Compound	Space group	System	Method	Result
LiSiBO4	I-4	-	HSE06	calculated energy band gap 8.57 eV
AlOF	Pnma	-	r²SCAN+rVV10	incompressibility 143 GPa
Ti3SiC2	P63/mmc	-	r2SCAN	300 K resistivity of 8-nm-wide square nanowires calculated with the r²SCAN functional 32.6 micro-ohm cm
Hf2Fe3Ir	P63/mmc	-	PBEsol	maximum spin polarization of the phonon-limited current over all directions 0.00 %; magnitude of the mean phonon-limited current spin polarization 0.00 %; electrical resistivity due to phonon scattering at 300 K along the least resistive direction 64.69 micro-ohm cm
Y6TeO12	R-3	temperature: 300	r2SCAN	κph ∥ c (300 K, BTE, r2SCAN) 7.61 W/(m·K)
(01-13)-oriented SnSeS surface	P3m1	-	r²SCAN+rVV10	E_surf 0.34 J/m^2
GaBe2CuSe4	I-42m	-	r²SCAN+rVV10	average volume per atom 19.2 Å3/atom
Al2MnSi	P63/mmc	-	r2SCAN	maximum atomic magnetic moment μ_max 0.80 μ_B; magnetization 0.00 T; spin polarization ratio at the Fermi energy (absolute value) 0.00 %; energy of the lowest non-ferromagnetic order relative to the ferromagnetic state -12 meV per magnetic atom